First-principles data

Within PBEsol, a (110) film of TiCoNiCu (about 8 Å thick, with Ag for the outermost Cu) is found to have a N(E) within ~0.2 eV of EF of 0.817 states/eV per atom, a spin polarisation near the Fermi level of -21.58 % and a largest on-site spin moment of 0.455 μB.
A (11-20)-oriented surface of Pt2RhRu3 (P3m1) (6.8-Å-thick slab) was studied in r2SCAN, where its N(E) within ~0.2 eV of EF equals 1.324 states/eV per atom.
A (110)-oriented surface of Ga2NiRh3 (P4/mmm) (4.2-Å-thick slab) was studied in PBEsol (remark: doubtful), where its N(E) within ~0.2 eV of EF equals 1.024 states/eV per atom.
ZrYGe (P4/nmm) was studied in HSE12s, where its N(E) within ~0.2 eV of EF equals 0.540 states/eV per atom.
SnCa3 (P63/mmc) was studied in mBEEF, where its N(E) within ~0.2 eV of EF equals 0.316 states/eV per atom.
Ir2PrGe2 (P4/nmm) was studied in PBEsol+SOC, where its N(E) within ~0.2 eV of EF equals 1.630 states/eV per atom, its largest on-site spin moment equals 1.810 μB and its maximum on-site orbital magnetic moment (absolute value) equals 1.671 μB.
A (100)-oriented surface of Pd3AsSe (C2/m) (15.3-Å-thick slab) was studied in r2SCAN+rVV10, where its N(E) within ~0.2 eV of EF equals 0.492 states/eV per atom.
A (100)-oriented surface of PdIr2Si2 (P4/mbm) (14.0-Å-thick slab) was studied in mBEEF, where its N(E) within ~0.2 eV of EF equals 0.417 states/eV per atom.
Ni5Pt2 (I4/mmm) was studied in PBEsol, where its N(E) within ~0.2 eV of EF equals 1.635 states/eV per atom, its spin polarisation near the Fermi level equals -65.06 %, its Voigt–Reuss–Hill shear modulus equals 91.75 GPa, its polycrystalline Young's modulus (Hill) equals 244.1 GPa, its elastic constant C11 equals 381.0 GPa and its elastic constant C12 equals 162.2 GPa.
Within PBEsol, ordered SrMg0.5Zn0.5 (R3m) is found to have a N(E) within ~0.2 eV of EF of 1.037 states/eV per atom and an average Fermi velocity of 3.631 10⁵ m/s.
A (110)-oriented slab of AuPt2Hf (around 12 Å in thickness) was studied in mBEEF, where its N(E) within ~0.2 eV of EF equals 0.335 states/eV per atom.
Within LDA, a (0001)-oriented slab of AuCo2Sc4 (roughly 14 angstroms thick, using the ordered phase's crystallographic axes) is found to have a N(E) within ~0.2 eV of EF of 0.676 states/eV per atom.
A (100)-oriented surface of ZrHfCN (I-4m2) (11.5-Å-thick slab) was studied in HSE06 (remark: doubtful), where its N(E) within ~0.2 eV of EF equals 0.143 states/eV per atom.
A (100)-oriented surface of Zn4La (Cmcm) (9.4-Å-thick slab) was studied in PBEsol, where its N(E) within ~0.2 eV of EF equals 0.710 states/eV per atom.
The (010) surface of CrIrNi (P21/m) (8.3 Å film) was studied in vdW-DF-cx, where its N(E) within ~0.2 eV of EF equals 1.009 states/eV per atom.
Within HSE06, a (010)-oriented slab of Zn5Pd6Y (approximately 12 Å in thickness, {110}-oriented in the parent tetragonal frame, nickel in place of the outermost palladium) is found to have a N(E) within ~0.2 eV of EF of 0.340 states/eV per atom.